First-principles data

| Compound | Symmetry | Functional | Remark | Energy of mixing from Cu2HgSiSSe3 and Cu2HgSiSTe3 in the Cm structure [meV/atom] |
|---|---|---|---|---|
| HgCu2SiSTe2Se | Cm | DFT-LDA | - | 17.46 |
| HgCu2SiSTeSe2 | Cm | DFT-LDA | doubtful: it includes the strain energy of another functional's geometry | 5.214 |